First-principles data

Mo(CO)6 adsorbed on a full inhibitor layer of 1,2,4-triazole (bound by triazole + OH* → C2H2N3* + H2O; 3.4 per nm²) on amorphous SiO<sub>2</sub> surface bearing 4.1 OH groups per nm² (1.45 nm² of surface per supercell) was studied in ωB97M-V//r2SCAN+rVV10 (remark: not checked against measurements; one patch of a glass that a learned potential made; the slab has a lower form), where its molecular adsorption energy (negative if bound) equals -0.64 eV.
a single N-for-O substitution in a low-density model of amorphous InGaZnO<sub>4</sub> at 5.24 g/cm³ (on a host O site, original nearest neighbours Ga (1.82 Å), Ga (1.89 Å) and Zn (2.03 Å)) was studied in DFT (r2SCAN) (remark: a learned potential made the glass; not checked against measurements, and a related check on crystals missed; one site in one model), where its reaction energy of filling the O vacancy (negative if favourable) (from ½N2, charge 0 when empty and -1 when filled, Fermi level at the conduction band minimum) equals 0.14 eV and its reaction energy of filling the O vacancy (negative if favourable) (from ½N2, charge +2 when empty and -1 when filled, Fermi level at the conduction band minimum) equals 0.74 eV.